Computed values

BaSrZr2O6 (space group P4/mmm), at 8 GPa
functional: DFT (PBE)
remark: doubtful
hole effective mass mh* harmonically averaged over directions: 1.218 m_e